First-principles data

- CdS [R3m], (11-20)-oriented surface, 8.2 Å thick layer: HSE electron affinity (EA) 3.9 eV; vs experimental value: CdS (P63mc): electron affinity 4.5 eV
- SnGe [P63/mmc], (10-10) surface, 11.2 Å film, hydrogen-capped: r²SCAN electron affinity (EA) 3.9 eV
- Ca<sub>5</sub>ZnO<sub>6</sub> [C2/m], (010)-oriented surface, 10.0 Å thick layer: vdW-DF3-opt2 electron affinity (EA) 2.0 eV
- SrZnO2 [P3121], (10-10) surface, 6.5 Å film: r2SCAN+D3(BJ) electron affinity (EA) 2.0 eV
- SrO<sub>2</sub> [Immm], (100)-oriented surface, 10.5 Å thick layer: HISS electron affinity (EA) 0.7 eV
- CaAgAsO<sub>4</sub> [I-4], (100)-oriented surface, 13.9 Å thick layer: GGA-PBEsol electron affinity (EA) 4.1 eV
- Ra2PbTeO6 [Fm-3m], (110) surface, 12.3 Å film: HSE electron affinity (EA) 2.7 eV
- Sn2ZnO3 [Pmmn], sheet, 1 layer: rVV10 electron affinity (EA) 2.7 eV
- GaSe, sheet: HSE electron affinity (EA) 3.3 eV
- MgSn<sub>7</sub>O<sub>8</sub> [Amm2], two-dimensional structure, 1 ML: rev-vdW-DF2 (remark: doubtful) electron affinity (EA) 2.7 eV
- Bi<sub>3</sub>SbGa<sub>2</sub>Te<sub>9</sub> [Cm], two-dimensional structure, 1 ML: HSE03 (remark: doubtful) electron affinity (EA) 4.5 eV
- SrGe<sub>2</sub>As<sub>2</sub> [R-3m], two-dimensional structure, 1 ML: r2SCAN+rVV10 electron affinity (EA) 3.7 eV
- SrB<sub>2</sub>C<sub>2</sub> [I4/mcm], (100)-oriented surface, 10.8 Å thick layer: GGA-PBEsol electron affinity (EA) 3.5 eV
- PtS<sub>2</sub> [Pbca], two-dimensional structure, 3 ML: rev-vdW-DF2 electron affinity (EA) 4.2 eV
- SrZn<sub>2</sub>P<sub>2</sub> [I4/mmm], (101)-oriented surface, 11.2 Å thick layer: r2SCAN+D4 electron affinity (EA) 3.6 eV
- LaCoN<sub>3</sub> [P-1], (100)-oriented surface, 4.0 Å thick layer: GGA-PBEsol electron affinity (EA) 2.8 eV
- ScSbSe<sub>2</sub>Te, neutral tellurium vacancy (next to 3 Sb) in a sheet, supercell size: 30 atoms: MVS (remark: doubtful) electron affinity (EA) 4.6 eV
- InGa2As3 [C2], (100) surface, 12.3 Å film: SG4 electron affinity (EA) 4.0 eV
- Ga<sub>3</sub>Al<sub>2</sub>N<sub>2</sub>P<sub>3</sub> [I-4m2], (100)-oriented surface, 5.4 Å thick layer: HSE12s electron affinity (EA) 4.7 eV
- WMoS<sub>3</sub>Se [Pmc2<sub>1</sub>], two-dimensional structure, 2 ML: HSE06+D3 (remark: doubtful) electron affinity (EA) 4.3 eV
- LiCN<sub>4</sub>H<sub>2</sub>O [P-1], two-dimensional structure, 2 ML: rVV10 electron affinity (EA) 1.8 eV
- KIO2F2 [Pca21], (100) surface, 8.3 Å film: GGA-PBEsol electron affinity (EA) 2.5 eV
- BaSe<sub>2</sub>O<sub>5</sub> [C2/c], two-dimensional structure, 2 ML: HSE06+D3 electron affinity (EA) 2.4 eV
- SrRu<sub>2</sub>O<sub>6</sub> [P-31m], (11-20)-oriented surface, 5.2 Å thick layer: r²SCAN electron affinity (EA) 4.9 eV